- Zn(iPr)2 adsorbed on bare Cu(111), coverage 0.67 per nm², reacted: split into ZnC3H7 (on Cu) and C3H7 (on Cu), 1 Zn-C bond opened: rev-vdW-DF2 (remark: the same calculation in r2SCAN+rVV10 missed its lab check; other products may be lower) reactive adsorption energy from the gas (negative if exothermic) -1.21 eV